First-principles data

At the PBEsol on HSE06 geometries level, the model's 12 Hf atoms bonded to seven O in the amorphous HfO2 in a stack of HfO2/SiO2 on Si0.5Ge0.5(001) strained to Si (remark: atoms' shifts narrowly missed their lab check; one small model of the interface; the alloy is an ordered stand-in; the frozen core made Hf's shifts 21% too large in test molecules) shows a mean initial-state Hf 4f binding-energy shift (relative to the mean line inside the amorphous HfO2) of -0.02 eV, a lowest initial-state Hf 4f binding-energy shift (relative to the mean line inside the amorphous HfO2) of -0.32 eV and a highest initial-state Hf 4f binding-energy shift (relative to the mean line inside the amorphous HfO2) of 0.38 eV.